Calculated properties

Crystal; Symmetry; System; Method; Shortest C–B bond length at the defect [Å]
BN; F-43m; C on N's site next to a vacancy of N, charge +2, Cs symmetry; PBEsol at r2SCAN's lattice; 1.482